Simulation summary

PBEsol run on GaInSe3 (P6_3/mmc, No. 194) finished: formation enthalpy = -0.4 eV/atom
PBEsol run on Co2Mn3NiPb6 (Cmmm, No. 65) finished: formation enthalpy = 0.3 eV/atom
PBEsol run on CaF6K2Zn (P4/mmm, No. 123) finished: formation enthalpy = -3.0 eV/atom
PBEsol run on SnSiO4 (P2) finished: formation enthalpy = -2.1 eV/atom
r2SCAN+rVV10 run on PdS2Te2V (P2/m, No. 10) (remark: doubtful: it includes the strain energy of another functional's geometry) finished: formation enthalpy = -0.4 eV/atom
revPBE run on Ag3BrCl2 (Immm, No. 71) finished: formation enthalpy = -0.4 eV/atom
PBE+U run on Br6GdLi3 (C2/c, No. 15) finished: formation enthalpy = -2.0 eV/atom
optB88-vdW run on AlNbCSi (R3m) finished: formation enthalpy = -0.2 eV/atom
PET-MAD-S 1.6 (machine-learned potential) run on Au3KS2 (C2/m, No. 12) finished: formation enthalpy = -0.4 eV/atom
PBEsol run on Ge3SiSn2 (Cm, No. 8) finished: formation enthalpy = 0.1 eV/atom
PBEsol run on CoRhNiAl3 (P3m1) finished: formation enthalpy = -0.8 eV/atom
PBE+U run on CsF10Fe3 (Pma2, No. 28) finished: formation enthalpy = -2.7 eV/atom
PBEsol run on Hf4N5W (I4/mmm, No. 139) (remark: doubtful: it includes the strain energy of another functional's geometry) finished: formation enthalpy = -1.6 eV/atom
AM05 run on C3NbTa2 (Immm, No. 71) (remark: doubtful: it includes the strain energy of another functional's geometry) finished: formation enthalpy = -0.7 eV/atom
PBE run on CrN2Nb (P4/mmm, No. 123) (remark: doubtful: it includes the strain energy of another functional's geometry) finished: formation enthalpy = -0.7 eV/atom
PBE run on AlAsGaN (Pm, No. 6) finished: formation enthalpy = -0.4 eV/atom
PBE run on GeO8Ti2V (Cmm2, No. 35) finished: formation enthalpy = -2.5 eV/atom
AM05 run on HfMg2O6Zr (Fm-3m, No. 225) (remark: doubtful: it includes the strain energy of another functional's geometry) finished: formation enthalpy = -2.5 eV/atom
SevenNet-0 (machine-learned potential) run on Ca2O5Te (C2/c, No. 15) finished: formation enthalpy = -2.2 eV/atom
vdW-DF run on Ga3AlB2N6 (Amm2) (remark: doubtful: it includes the strain energy of another functional's geometry) finished: formation enthalpy = -0.6 eV/atom
PBEsol run on HfNiSi2Zr (I-4m2, No. 119) finished: formation enthalpy = -0.5 eV/atom
PET-OMat-S (machine-learned potential) run on C3GePb4 (P-4m2, No. 115) finished: formation enthalpy = 1.2 eV/atom
PBE run on CGe3Sn4 (Pm, No. 6) finished: formation enthalpy = 0.4 eV/atom
PBE run on GePd2Si (P2_1, No. 4) finished: formation enthalpy = -0.4 eV/atom
PBE+U run on O8Tl2V3 (P4bm, No. 100) finished: formation enthalpy = -2.1 eV/atom
PBEsol run on I6KPtRb (F-43m, No. 216) finished: formation enthalpy = -1.0 eV/atom
PBE+U run on F6NiSrTl (P-31c, No. 163) finished: formation enthalpy = -2.8 eV/atom
PBEsol run on K2NbS6Ta (Pmm2, No. 25) (remark: doubtful: it includes the strain energy of another functional's geometry) finished: formation enthalpy = -1.0 eV/atom
PBEsol run on AgBiCu3In (P-6m2, No. 187) (remark: doubtful: it includes the strain energy of another functional's geometry) finished: formation enthalpy = 0.3 eV/atom
PBE run on CuIn4Ni (I422, No. 97) finished: formation enthalpy = -0.1 eV/atom
PBE+D3(BJ) run on SSeSn (C2/m, No. 12) finished: formation enthalpy = -0.4 eV/atom
MACE-MPA-0 (machine-learned potential) run on GeO3Ti (Amm2, No. 38) finished: formation enthalpy = -2.3 eV/atom